C₄H₁₀N₂S₄ (No. 14) (+3% shear, axes [010] and [001]) was studied in r2SCAN+D4, where its mean electron mass equals 1.32 m_e.

HgGaAlSe3Te (P1) was studied in N12, where its mean electron mass equals 0.14 m_e.

Within PBEsol, Fr₂AsOF₅ (No. 107) (-0.8% uniaxial strain parallel to [110]) is found to have a mean electron mass of 0.75 m_e.

HfSnZn₂O₆ (No. 146) was studied in PBEsol, where its mean electron mass equals 0.29 m_e.